Simulation summary

## Cu4GaGe [Cmcm, No. 63]
DFT-r2SCAN results
CIE 1976 lightness: 88
a*: -2
b* coordinate in CIELAB colour space: 9
C* value in CIELAB color space: 10

## Fr4Ag6S5 [P31m, No. 157]
r²SCAN+rVV10 results
shortest Ag–S bond length: 2.36 Å
shortest Fr–S bond length: 3.51 Å

## MgZn2-type ZrFe2
DFT-r2SCAN results
Fe–Fe nearest-neighbor distance: 2.51 Å
shortest Zr–Fe bond length: 2.93 Å

## Cu14ZnGa [Amm2]
DFT-r2SCAN results
average QTAIM charge of Cu: -0.03 e
average QTAIM charge of Zn: 0.19 e
average QTAIM charge of Ga: 0.20 e

## La3Bi13Ti12O48 [P1, No. 1]
DFT-r2SCAN results
E_f: -2.6 eV per atom

## AgCO2 [P21/c, No. 14]
DFT-r2SCAN results
single-crystal elastic constant C44: 20.6 GPa
single-crystal elastic constant C55: 10.8 GPa
single-crystal elastic constant C66: 40.4 GPa
single-crystal elastic constant C15: 2.7 GPa
single-crystal elastic constant C25: 2.7 GPa
single-crystal elastic constant C35: 15.1 GPa

## Sr2Pt4Zn3Sn [P-4m2, No. 115]
DFT-r2SCAN results
remark: metallic, and in good metals electrons carry most of the heat
Pugh's ratio B/G: 3.58
longitudinal wave velocity: 3.62 km/s
transverse sound velocity: 1.63 km/s
mean sound speed: 1.84 km/s
Debye temperature: 201 K
κ_min: 0.52 W m⁻¹ K⁻¹

## RaB2C2 [I4/mcm, No. 140]
DFT-r2SCAN results
main component Vzz of the EFG tensor at C: 2.86 ×10²¹ V/m²
EFG asymmetry parameter η at the C site: 0.02

## PbCeOS2 [P4/nmm, No. 129]
DFT-r2SCAN results
electronic density of states N(EF) with SO coupling: 0.82 per eV per atom

## YPtSn [Pnma, No. 62]
DFT-r2SCAN results
volume-specific absorption cross-section σ_abs/V of a small sphere in H₂O (400–700 nm): 16 μm²/μm³
volume-specific absorption cross-section σ_abs/V of a small sphere in H₂O (700–1350 nm): 7.9 μm²/μm³

## IrPS [P21/c]
r²SCAN shifted to the HSE06 gap results
b-axis refractive index at 589 nm: 3.78
589 nm refractive index for polarization 44° off the c-axis: 3.78
refractive index for 589 nm light polarised at an angle of 32° to the a-axis: 3.92

## ZrCo4Pd [F-43m, No. 216]
DFT-r2SCAN results
bare Drude plasma energy: 3.41 eV
lowest bulk plasmon energy: 9.45 eV
plasmonic figure of merit −ε′/ε″ at 633 nm: 0.24
solar absorptance αs (opaque): 37 %
daylight transmittance of a 10 nm film: 22 %
average interband dielectric loss factor ε″ over the 800–2500 nm band: 54

## NiCu5Ge2 [Pbam, No. 55]
DFT-r2SCAN results
volume-specific absorption cross-section σ_abs/V of a small sphere in H₂O (400–700 nm): 24 μm²/μm³
volume-specific absorption cross-section σ_abs/V of a small sphere in H₂O (700–1350 nm): 3.2 μm²/μm³

## RuRh3Al4 [Pmmm, No. 47]
DFT-r2SCAN results
(ρλ)_max (worst transport axis): 20.7 ×10⁻¹⁶ Ω m²

## CsSrScBr6 [P-31c, No. 163]
r²SCAN+rVV10 results
conduction-band effective mass: 32.00 m_0

## Y2Ni2Ir5 [R-3m]
DFT-r2SCAN results
DOS(EF): 0.87 per eV per atom